Simulation summary

1. clean Mo(110) surface, reaction MoOF4 → MoOF3* + F* at a full inhibitor layer of (dimethylamino)trimethylsilane (bound by SiMe3(NMe2) → SiC5H14N* + ½ H2; 2.0 per nm²), simulation cell cross-section 1.54 nm²: rev-vdW-DF2//r2SCAN+rVV10 (remark: not checked against measurements; the inhibitors move aside, over an unknown barrier) TS energy relative to separated reactants -2.92 eV, reaction barrier from the adsorbed state 0.04 eV, ΔEr for forming the adsorbed products from the non-interacting reactants -3.03 eV
2. bare (110) face of NiAl, F atom (bonded to Ta; one of 3 alike) of intact adsorbed TaF5, coverage 1.08 × 10¹⁴ cm⁻²: r2SCAN on r2SCAN+rVV10 geometries ground-state partial charge on F from Bader analysis -0.64 e, F Bader charge (core-hole state, incl. hole charge) 0.01 e, ΔN_Bader of the adsorbate (core-hole state minus ground state, overestimates charge transfer) 0.68, spread of the F 1s initial-state shifts across like atoms (highest minus lowest) 0.26 eV
3. acetic acid adsorbed on α-cristobalite SiO2(101) with 4.9 Si-CH3 per nm², coverage 0.61 × 10¹⁴ cm⁻², molecular state: rev-vdW-DF2//r2SCAN+rVV10 (remark: not checked against measurements) adsorption energy, defined as E(adsorbate/surface) − E(surface) − E(free adsorbate) -0.46 eV
4. hydroxylated (-111) face of monoclinic-phase HfO2 with singly coordinated OH at 2.3 nm⁻² and bridging OH at 2.3 nm⁻², band of the antisymmetric Hf-O stretch of O bonded to C and two Hf (mixed with the skeletal bend at Hf bonded to seven O; one mode per cell) at the reacting site after the step O-H* + Hf(OMe)4 → O-Hf(OMe)3* + MeOH, supercell cross-section 1.3 nm²: r2SCAN+rVV10 (remark: the product may have lower forms; less sure, as it couples to atoms that were held) band composition (share of the assigned motion) 40 %
5. BHOC(CH3)(CHC(CH3)(O))* → acac* + BH* on Ru(10-11), acac: acetylacetonate: optB88-vdW//rev-vdW-DF2 (remark: not checked against measurements) reaction energy relative to isolated adsorbed species, without coadsorbate interactions -0.38 eV
6. Al(N(CH3)2)3* + RhCl(PF3)2* → Al(N(CH3)2)3Cl* + Rh(PF3)2* on the Al/Rh-terminated RhAl(110) surface: optB88-vdW//rev-vdW-DF2 (remark: this method puts whole depositions too far uphill) reaction energy relative to isolated adsorbed species, without coadsorbate interactions -0.65 eV
7. Pca2₁ Hf0.5Zr0.5O2 with 12.5% Al on cation sites and 6.25% F on anion sites, zero external stress, random alloy modelled by one Hf14Zr14Al4O60F4 SQS: r²SCAN (remark: a more distorted form of the stress-free polar phase is lower) average low-frequency dielectric constant at constant strain 25.7, κ along the long axis a (static, fixed strain) 19.6, static dielectric constant along b at fixed strain 25.5, εc at fixed strain (static, polar axis) 32.0
8. Si(001)-(2×1):H surface with SB steps of the nonrebonded type, bare only at the reaction site, reaction GeH4(g) → GeH3* + H* (dissociative adsorption) at two neighbouring atoms of a step's edge (bare Si and bare Si), periodic surface cell, 4.73 nm²: RPBE//r2SCAN+rVV10 (remark: r2SCAN+rVV10 missed its lab check on barriers; a spin crossing wasn't calculated) energy barrier measured from the adsorbed state 0.15 eV, transition state energy with respect to the isolated reactants 0.34 eV, reverse barrier height Eb,rev 2.14 eV, energetic span of the reaction path (largest rise from any state to a later one) 0.34 eV
9. interstitial hydrogen in amorphous indium zinc oxide (In:Zn = 1:2), average over samples: DD-PBE0 (remark: a learned potential made the glass; the activation energy is too high, to judge by measurements) percolation barrier for migration, referenced to the deepest site, charge +1 1.35 eV
10. InGaZnO4 (amorphous, low density, 5.53 g/cm³), In atom (bonded to 5 O and 1 H; to 6 O without the defect; 1.92 Å from the defect) at an O vacancy holding two H (charge 0; as two H on metals; the missing O was bonded to 4 In; nearest metals In at 2.1 Å, In at 2.3 Å, In at 2.3 Å, In at 2.5 Å and Zn at 3.5 Å): r²SCAN (remark: such values missed their lab check, which had only other elements; a learned potential made the glass; the structure isn't a minimum in HSE06) ¹¹⁵In nuclear quadrupole coupling constant (C_Q) 143 MHz, asymmetry parameter of the nuclear quadrupole interaction 0.37
11. clean Ru(0001) vs. AlN(0001) with 75% of the surface Al atoms terminated by NH2 and 25% by NH3, initial uptake of bis(ethylcyclopentadienyl)ruthenium after the inhibitor bis(dimethylamino)dimethylsilane (100 Pa; a layer with a one-molecule gap in each cell wherever it stays), 10 Pa precursor partial pressure: transition-state theory on r2SCAN+rVV10 (no better than guessing on published processes) (remark: this method missed its lab check on sticking probabilities; first steps on ideal surfaces, not a film's selectivity; this approach missed its lab check on selectivity; uptake on AlN may be too low; uptake on Ru(0001) may be too high) decadic logarithm of the uptake rate ratio r(Ru(0001))/r(AlN) at 150 °C 36.6, decadic logarithm of the uptake rate ratio r(Ru(0001))/r(AlN) at 250 °C 30.5, decadic logarithm of the uptake rate ratio r(Ru(0001))/r(AlN) at 350 °C 26.2
12. asymmetric CSL boundary of fcc Cu with an S interstitial, Σ75, 52.2°, (3 -4 0)/(2 -11 10), position 21 in the MLIP stability order of 62 sites (most stable = 1), coverage of 1.04 solute atoms per nm²: LAK + Landauer transport (remark: the same calculation in r2SCAN missed its lab check on pure metals' clean boundaries; the solute changed the boundary's structure) added area-specific resistance vs. the undoped boundary 0.115 fΩ m², resistance–area product (RA) 0.317 fΩ m², mean electron reflectance 27.0 %, ballistic Landauer conductance per unit area 0.8517 ×10¹⁵ S/m²
13. La3InC (Pm-3m), r2SCAN structure: r²SCAN ballistic conductance per unit area across the (001) plane 0.199 ×10¹⁵ S/m², ballistic conductance per unit area across the (110) plane 0.196 ×10¹⁵ S/m², ballistic conductance per unit area across the (111) plane 0.199 ×10¹⁵ S/m²
14. Y4Co3Ga16 (P4/mmm), r2SCAN lattice parameters and atomic positions: r2SCAN + Boltzmann transport with a constant mean free path (remark: this method missed its lab check; so anisotropic that a polycrystal's value can lie far from the mean) Hall carrier density at 295 K from the absolute value of the average Hall coefficient 0.559 ×10²² cm⁻³, Hall mobility per nm of mean free path at 295 K 2.81 cm²/(V s)
15. β-silicon nitride, B–C complex (B_Si–C_N), q = 0, N site (3 × Si, 1.73 Å): r²SCAN (remark: such values missed their lab check) N 1s EB(defective) − EB(pristine) in the initial-state picture for an atom 1.9 Å from the defect centre -0.52 eV, N 1s EB(defective) − EB(pristine) in the initial-state picture for an atom 2.0 Å from the defect centre -0.54 eV, N 1s EB(defective) − EB(pristine) in the initial-state picture for an atom 2.2 Å from the defect centre -0.31 eV, N 1s EB(defective) − EB(pristine) in the initial-state picture for an atom 2.3 Å from the defect centre 2.42 eV, N 1s EB(defective) − EB(pristine) in the initial-state picture for an atom 3.0 Å from the defect centre -0.22 eV, N 1s EB(defective) − EB(pristine) in the initial-state picture for an atom 3.2 Å from the defect centre -0.12 eV
16. S-doped Σ5 (210)[001] symmetric tilt grain boundary in fcc Ir, substitutional (Ir replaced), solute loading 6.05 atoms per nm²: r2SCAN + Landauer transport (remark: this method missed its lab check on pure metals' clean boundaries; may not be converged) added area-specific resistance vs. the undoped boundary 0.456 fΩ m², resistance–area product (RA) 0.912 fΩ m², mean electron reflectance 65.1 %, ballistic Landauer conductance per unit area 0.7146 ×10¹⁵ S/m²
17. an O vacancy near the interface of amorphous SiO2 on amorphous InGaZnO4 (model 2), 1.8 Å into the amorphous SiO2 from interface 1, total charge 0, reaction: Si-Si + HCl → Si-Cl + H-Si: HSE (remark: one path at one site in one model; may include a change elsewhere in the stack; not checked against measurements) IS energy referenced to the separated reactants, neutral site and gas-phase HCl 1.12 eV, energy of the transition state with respect to the neutral site plus free HCl 1.54 eV, final-state energy on the reaction path, measured from the unreacted neutral site and isolated HCl -2.09 eV
18. anti-aligned HfS2 bilayer in the AbC AcB registry, with -2% biaxial strain applied, stacking notation starts at the bottom, capitals mark anions: DFT-LDA (remark: not checked against measurements) energy of the valence band top measured from the vacuum level above -6.118 eV, vacuum-aligned CBM (top-side vacuum reference) -5.545 eV
19. Cl-covered Al(110) at a coverage of 4.4 Cl atoms/nm², starting from the clean surface, reaction 1/2 Cl2(g) → Cl(surface), 0.90 nm^2 surface supercell: RPBE//r2SCAN+rVV10 (remark: r2SCAN+rVV10 missed its lab check) mean energy change of the reaction on going from zero to this coverage -2.06 eV, avg. reaction energy, initial coverage 2.2 nm⁻², final coverage as stated -1.97 eV
20. H-covered 4H-SiC(0001), reaction NH3(g) + H* → NH2* + H2(g) (exchange with a surface group; the two bonds swap partners) at a surface Si atom, 0.98 nm² cell: rev-vdW-DF2//r2SCAN+rVV10 (remark: not checked against measurements) energy barrier measured from the adsorbed state 1.43 eV, transition state energy with respect to the isolated reactants 1.33 eV, Eb,rev referenced to the adsorbed products 1.86 eV, maximum uphill energy along the full pathway through desorption, from any state to any later one 1.43 eV
21. amorphous In-Zn oxide (In:Zn = 1:1), In atom (bonded to 5 O; to 6 O without the defect; 2.48 Å from the defect) at an O vacancy holding two H (charge +2; as one H on metal and a hydroxyl; the missing O was bonded to 2 In and 1 Zn; nearest metals Zn at 1.9 Å, In at 2.0 Å, In at 2.3 Å, In at 3.2 Å and In at 3.4 Å): LAK on r2SCAN geometries (remark: such values missed their lab check, which had only other elements; a learned potential made the glass) ¹¹⁵In nuclear quadrupole coupling constant (C_Q) 254 MHz
22. formation of RuCl3 and HCl from RuCl4 and a free H atom via gas-phase abstraction: PW6B95-D3(BJ)//ωB97X-D3(BJ) (remark: the same calculation in ωB97M-V missed its lab check on transition metals' reaction enthalpies; a ground state's spin is unsure) heat of reaction ΔH at 298 K -183.5 kJ mol⁻¹
23. CuAu-I Ga0.5Al0.5As, Sn incorporated on the Ga sublattice, alloy with an ordered atomic arrangement: DD-RSH-CAM (remark: not converged with the cell's size; a lower state may be missing; a charge may not be stable; this method missed its lab check) (+1/0) CTL above the VBM 1.92 eV, (+1/0) CTL below the CBM 0.12 eV, (0/-1) CTL above the VBM 2.00 eV, (0/-1) CTL below the CBM 0.03 eV
24. m-zirconia, Cl–vacancy complex (Cl_O–v_Zr), charge -3, on the O site with 3 Zr at 2.05 to 2.16 Å, atom: O with 2 Zr at 1.92 to 2.00 Å, 2.2 Å from the defect: r²SCAN ground-state q_Bader(O) -1.20 e, shift in the QTAIM atomic charge of O from its value in the defect-free crystal 0.10 e
25. GeI + Br⁻ channel of DEA to gaseous GeBrI: r2SCAN-D4//ωB97X-D3(BJ) (remark: not checked against measurements) 0 K thermochemical threshold energy 0.11 eV
26. pristine m-WO3(001), ordered monolayer of the phosphonic acid C12H24F3O3P (R-PO(OH)2 → RPO3H* + H*, R = 12,12,12-trifluorododecyl, H* on a surface anion), 3.69 × 10¹⁴ molecules/cm², 2 per cell: BEEF-vdW on rev-vdW-DF2 geometries (remark: this kind of calculation missed its lab check; such changes were mostly too negative; protons moved, so the layer isn't quite the equation's product) work function change upon coating (vacuum level shift, no band bending) -0.74 eV
27. Σ17[1-10](223) symmetric tilt GB in BCC W: r²SCAN (remark: not checked against measurements) work of separation W_sep to relaxed, clean crystal surfaces 5.36 J/m², Griffith work of fracture of the perfect crystal on the boundary planes 7.80 J/m²
28. transition state in the aqueous cleavage of the Si-N bond of Si(CH3)3-NHSiH3 (a cluster model of SiCN) by water, 3 further explicit waters, in pure water, direct path with no adduct; at this point: Si-O forms, Si-N breaks and H transfer: ωB97M-V/SMD//B3LYP-D4 Wiberg bond order (WBO) of the silicon–nitrogen bond to the leaving group 0.50, net atomic charge of the silicon centre from intrinsic atomic orbitals 1.46 e, IAO atomic charge on the departing N atom -0.93 e, WBI(Si–O, forming) 0.15
29. Cu3Al (Pmmn), missing Cu atom, Cu site at Wyckoff position 4e, cell with a < b: r²SCAN relaxation volume V_rel calculated with a supercell of 192 lattice sites -3.4 Å^3, vacancy-to-nearest-Al distance 2.51 Å
30. gaseous ZnCl(NH2)⁻, doublet, anion of: amidochlorozinc: ωB97X-D3(BJ) zero-point energy correction 0.675 eV, lowest harmonic vibrational frequency 109 cm^-1, ω_max (harmonic) 3603 cm^-1
31. gas-phase ion-pair formation e⁻ + CF3CF=CHF → CF3CFCF⁺ (rearranged) + H⁻ + e⁻, parent molecule: (Z)-1,2,3,3,3-pentafluoropropene: PBE0-D3(BJ)//ωB97X-D3(BJ) (remark: not checked against measurements) 0 K thermochemical threshold energy 11.51 eV
32. bare a-Al2O3, reaction Al(OCH3)3* + 3 H* (on O) → Al vacancy holding 3 H + Al(OCH3)3(g) at a top Al atom (originally bonded to 3 O), 1.11 nm^2 surface supercell: ωB97M-V//r2SCAN+rVV10 (remark: not checked against measurements; one patch of a glass that a learned potential made) energy cost of releasing the etch product from the surface into the gas phase 4.31 eV